Simulation summary

Crystal & Symmetry & Case & Theory & Remark & Result \\
\hline
TiH$_{2}$ & - & slab model of the (111) surface, about 10 Å thick & WC & - & N(E) within ~0.2 eV of E$_{F}$ 0.750 states/eV per atom \\
Pt$_{3}$Gd & No. 221 & - & PBEsol & - & N(E) within ~0.2 eV of E$_{F}$ 0.668 states/eV per atom; average v$_{F}$ 4.160 10⁵ m/s; spin polarization near the Fermi level -2.77 %; largest on-site spin moment 6.916 μ_B \\
Mo$_{3}$Nb$_{2}$(010) & No. 12 & 13.5 Å film & r2SCAN & - & N(E) within ~0.2 eV of E$_{F}$ 0.714 states/eV per atom \\
In$_{4}$Te$_{3}$(10$\bar{1}$1) & No. 166 & 11.1 Å film & r2SCAN & doubtful & N(E) within ~0.2 eV of E$_{F}$ 0.296 states/eV per atom \\
NbTa$_{2}$TiC$_{4}$ & No. 160 & - & PBE & - & N(E) within ~0.2 eV of E$_{F}$ 0.320 states/eV per atom; Hill shear modulus 210.2 GPa; Hill Young's modulus E$_{H}$ 510.4 GPa; c$_{11}$ 571.7 GPa; c$_{12}$ 147.3 GPa; c$_{13}$ 176.6 GPa \\
ZrN & - & (10-10) film, about 8 Å thick, with W for the outermost Zr & PBE & - & N(E) within ~0.2 eV of E$_{F}$ 0.636 states/eV per atom \\
HfN & No. 186 & - & rev-vdW-DF2 & - & N(E) within ~0.2 eV of E$_{F}$ 0.694 states/eV per atom; average v$_{F}$ 4.154 10⁵ m/s \\
Ru$_{2}$LaP$_{2}$ & No. 139 & - & PBE+rVV10L & - & N(E) within ~0.2 eV of E$_{F}$ 0.495 states/eV per atom \\
NiTiSi$_{2}$(001) & No. 59 & 9.7 Å film & PBEsol & - & N(E) within ~0.2 eV of E$_{F}$ 0.668 states/eV per atom \\
Al$_{3}$Zr & - & slab model of the (100) surface, about 8 Å thick, with Ir for the outermost Al & LDA (VWN) & - & N(E) within ~0.2 eV of E$_{F}$ 0.717 states/eV per atom \\
TiNbCu4 & Amm2 & (110) surface, 3.8 Å film & WC & - & N(E) within ~0.2 eV of E$_{F}$ 0.879 states/eV per atom \\
AlAu & - & slab model of the (001) surface, about 12 Å thick, with Cd for the outermost Al & PBEsol & - & N(E) within ~0.2 eV of E$_{F}$ 0.292 states/eV per atom \\